Computed values

zinc-blende AlP [F-43m], (110) surface, 17.4 Å film
functional: MACE-MPA-0+D3(BJ) (machine-learned potential)
surface energy: 1.12 J/m²

PtNiGe₂ (platinum nickel germanide) [P2₁/m], (010) face, t_film = 7.3 Å
functional: DFT-LDA
remark: doubtful: it includes the strain energy of another functional's geometry
surface energy: 1.76 J/m²

In3PAs2 [P3m1], (11-20) surface, 8.6 Å film
functional: PET-OMat-S+D3(BJ) (machine-learned potential)
surface energy: 0.68 J/m²

PdNi [R-3m], (11-20) surface, 5.4 Å film
functional: DFT (PBE)
surface energy: 1.72 J/m²

tetrapalladium sulfide (Pd₄S) [P-42₁c], (001) face, t_film = 8.3 Å
functional: r2SCAN meta-GGA
surface energy: 1.39 J/m²

(110) intermetallic PbBi surface [P4/mmm], t_film = 5.0 Å
functional: DFT (PBEsol)
remark: doubtful: it includes the strain energy of another functional's geometry
surface energy: 0.37 J/m²

(11-20) intermetallic TaCu surface [R-3m], t_film = 5.5 Å
functional: RPBE
remark: doubtful: it includes the strain energy of another functional's geometry
surface energy: 1.73 J/m²

GaAlO₃ (gallium aluminum oxide) [R3c], (11-20) face, t_film = 4.9 Å
functional: PET-OMAD-S (machine-learned potential)
surface energy: 1.68 J/m²

(10-10) ordered W₀.₅Mo₀.₅C surface [P-3m1], t_film = 5.1 Å
functional: MACE-MPA-0 (machine-learned potential)
surface energy: 2.64 J/m²

TiV4Si3 [I4/mcm], (101) surface, 10.6 Å film
functional: DFT-LDA
remark: doubtful: it includes the strain energy of another functional's geometry
surface energy: 2.44 J/m²

(11-20) ordered CdS₀.₅Se₀.₅ surface [P3m1], t_film = 4.2 Å
functional: PET-OMat-S (machine-learned potential)
surface energy: 0.22 J/m²

CoPt2Ni [Pmmm], (110) surface, 8.6 Å film
functional: MACE-MPA-0 (machine-learned potential)
surface energy: 1.77 J/m²